Simulation summary

## orthorhombic (Pca2_1) ZrO2(001) ferroelectric capacitor with Ti-terminated TiN(111) electrodes at zero bias, 8 cation planes thick, rock-salt TiN strained to fit the film, abrupt single-domain model, polarization counted from cubic fluorite, with 1/2 O removed for each outermost cation at its top interface, polarized away from the top interface
RPBE on r2SCAN+rVV10 geometries results
remark: not checked against measurements; includes any change in the interface's reconstruction
reduction energy of the stoichiometric interface (relative to O2 at 0 K, uncorrected): 4.40 eV per O removed